TaW2Mo2 in R-3m, (0001) surface, 13.7 Å film by HSE03 (remark: doubtful: it includes the strain energy of another functional's geometry) => γ<sub>surf</sub> 3.4 J m⁻²
CuPd<sub>2</sub>Ca<sub>2</sub> in Fdd2, (100) surface plane, 4.8 Å film by DFT (r2SCAN) => γ<sub>surf</sub> 1.1 J m⁻²
NiNbZrSi<sub>2</sub> in C2/m, (100) surface plane, 8.7 Å film by r2SCAN-L (remark: doubtful: it includes the strain energy of another functional's geometry) => γ<sub>surf</sub> 2.5 J m⁻²
Al<sub>3</sub>Y<sub>2</sub>Si<sub>2</sub> in C2/m, (001) surface plane, 6.4 Å film by mBEEF (remark: doubtful: it includes the strain energy of another functional's geometry) => γ<sub>surf</sub> 1.1 J m⁻²
Rh<sub>3</sub>Ti<sub>2</sub>Y in P4/mmm, (101) surface plane, 8.8 Å film by DFT (PBEsol) => γ<sub>surf</sub> 2.2 J m⁻²
Ni<sub>8</sub>Pt<sub>2</sub>Fe in C2/m, (100) surface plane, 6.2 Å film by MACE-MPA-0 (machine-learned potential) => γ<sub>surf</sub> 2.2 J m⁻²
ZrSc<sub>4</sub>Mg in P4/mmm, (110) surface plane, 11.3 Å film by WC (remark: doubtful: it includes the strain energy of another functional's geometry) => γ<sub>surf</sub> 1.3 J m⁻²
ZnRh<sub>3</sub>La<sub>2</sub> in P6<sub>3</sub>/mmc, (10-10) surface plane, 14.5 Å film by DFT (PBEsol) => γ<sub>surf</sub> 1.4 J m⁻²